Simulation summary

When RuZr2Si2 in P4/mbm is calculated with rSCAN, the density of states within about 0.2 eV of the Fermi level is 0.340 states/eV per atom.

When ZnMgAu2 in P4/mmm is calculated with SOGGA, the bulk modulus is 118 GPa.